When NiFeCo (I4mm, No. 107) is calculated with MACE-MPA-0 (machine-learned potential), the lowest zone-centre optic mode frequency (negative when imaginary) is 133.9 1/cm.
We ran CHGNet 0.3.0 (machine-learned potential) on BaSnO2S (P4/mmm) and found that its lowest zone-centre optic mode frequency (negative when imaginary) is -166.9 1/cm.
When ordered AlP₀.₅As₀.₅ (R3m, No. 160) (in the Ga₂PAs lattice) is calculated with PBEsol, the lowest zone-centre optic mode frequency (negative when imaginary) is 82.90 1/cm.
When a sheet of InS (biaxial in-plane strain ε = -0.75%) is calculated with PBEsol, the lowest zone-centre optic mode frequency (negative when imaginary) is 41.73 1/cm.
When Cs₅Sr₂Bi₃ (I4/mmm, No. 139) is calculated with PBEsol, the lowest zone-centre optic mode frequency (negative when imaginary) is 20.45 1/cm.
We ran PET-MAD-S 1.6 (machine-learned potential) on VTi₃Si₄ (Pm, No. 6) and found that its lowest zone-centre optic mode frequency (negative when imaginary) is 170.0 1/cm.
When Si-III is calculated with WC, the lowest zone-centre optic mode frequency (negative when imaginary) is 151.9 1/cm.
We ran EAM (force field) on Co₂PdNi₄ (R3̄m, No. 166) and found that its lowest zone-centre optic mode frequency (negative when imaginary) is 53.71 1/cm.
When In₆TeSSe₄ (Cm, No. 8) is calculated with SevenNet-l3i5+D3(BJ) (machine-learned potential), the lowest zone-centre optic mode frequency (negative when imaginary) is 32.61 1/cm.
When TaMoRuCo (Pmmm) is calculated with PET-OMat-S (machine-learned potential), the lowest zone-centre optic mode frequency (negative when imaginary) is 69.17 1/cm.
We ran PBEsol on InGa₂P₃ (P3m1, No. 156) (+1.5% biaxial strain in (0001), no Poisson relaxation) and found that its lowest zone-centre optic mode frequency (negative when imaginary) is 56.08 1/cm.
We ran MACE-MPA-0+D3(BJ) (machine-learned potential) on ZnY₆SiN₈ (Pm, No. 6) and found that its lowest zone-centre optic mode frequency (negative when imaginary) is -166.3 1/cm.
We ran AM05 on Li₂HgBi (F4̄3m, No. 216) and found that its lowest zone-centre optic mode frequency (negative when imaginary) is 68.70 1/cm.
We ran PET-OMAD-S+D3(BJ) (machine-learned potential) on ordered GaTe₀.₅Se₀.₅ (R3m, No. 160) and found that its lowest zone-centre optic mode frequency (negative when imaginary) is 49.68 1/cm.
When Mg₂SiO₄ (Fd3̄m, No. 227) ([001], [110] shear strain component = +1.8%) is calculated with MACE-MPA-0 (machine-learned potential), the lowest zone-centre optic mode frequency (negative when imaginary) is 190.3 1/cm.
We ran PET-OMAD-S (machine-learned potential) on Hf2TiMoSi4 (Pmmm) and found that its lowest zone-centre optic mode frequency (negative when imaginary) is -75.62 1/cm.
When GaSr₂VO₆ (P4/mmm, No. 123) is calculated with PET-MAD-S 1.6 (machine-learned potential), the lowest zone-centre optic mode frequency (negative when imaginary) is -339.2 1/cm.
We ran PBE+D3(BJ) on 2H-TaS2 (P63/mmc) and found that its lowest zone-centre optic mode frequency (negative when imaginary) is 18.60 1/cm.
We ran SevenNet-0 (machine-learned potential) on K₃PBr₆ (Fm3̄m, No. 225) and found that its lowest zone-centre optic mode frequency (negative when imaginary) is -39.21 1/cm.
We ran PBE on InGaSb2 (P3m1) (-3% uniaxial strain along [11-20]) and found that its lowest zone-centre optic mode frequency (negative when imaginary) is 32.19 1/cm.
When MgZnO2 (P3m1) (+2.4% biaxial strain in the (0001) plane, other dimensions held) is calculated with RPBE, the lowest zone-centre optic mode frequency (negative when imaginary) is 137.3 1/cm.
We ran PBEsol on Y₂ScInN₄ (R3m, No. 160) (-3% biaxial strain parallel to (0001)) and found that its lowest zone-centre optic mode frequency (negative when imaginary) is 95.55 1/cm.
We ran MACE-MPA-0 (machine-learned potential) on La₂ScTiO₆ (P4/mmm, No. 123) and found that its lowest zone-centre optic mode frequency (negative when imaginary) is -193.1 1/cm.
When rutile SnO2 (P42/mnm) is calculated with PBE, the lowest zone-centre optic mode frequency (negative when imaginary) is 77.83 1/cm.
We ran PET-OMat-S (machine-learned potential) on ordered Ta₁.₆Nb₀.₄C (C2/m, No. 12) and found that its lowest zone-centre optic mode frequency (negative when imaginary) is 77.39 1/cm.
When cubic perovskite RbPbI₃ is calculated with revPBE, the lowest zone-centre optic mode frequency (negative when imaginary) is -26.66 1/cm.
When LiIrAl₂ (Fm3̄m, No. 225) is calculated with PBE, the lowest zone-centre optic mode frequency (negative when imaginary) is 201.1 1/cm.
When ordered Si₀.₅Sn₀.₅ (Imm2, No. 44) is calculated with r2SCAN, the lowest zone-centre optic mode frequency (negative when imaginary) is 71.81 1/cm.
When 1T-TiSe₂ (under 6 GPa) is calculated with optB88-vdW, the lowest zone-centre optic mode frequency (negative when imaginary) is 146.9 1/cm.
When ordered Sn₀.₅Si₀.₅O₂ (P2, No. 3) is calculated with rigid-ion Morse (force field), the lowest zone-centre optic mode frequency (negative when imaginary) is 48.04 1/cm.
We ran PET-OMat-S (machine-learned potential) on CdTiBi₂ (R3̄m, No. 166) and found that its lowest zone-centre optic mode frequency (negative when imaginary) is 32.81 1/cm.
We ran PBE on L10 FePd (P4/mmm) and found that its lowest zone-centre optic mode frequency (negative when imaginary) is 166.2 1/cm.